Computed values

Crystal & System & Functional & Remark & ∫(ρ↑ − ρ↓) dV over the atom's Voronoi cell [electrons] \\
\hline
c-silicon & complex formed by substitutional Pt and the O interstitial, charge -1, spin 1/2, about Cs symmetry, nucleus: Si with 4 Si at 2.32 to 2.37 Å, 3.86 Å from the atom with the most spin, mean of 2 alike & PBEsol on HSE06 geometries & not a gapped ground state in this method; sensitive to the k-mesh & 0.015 \\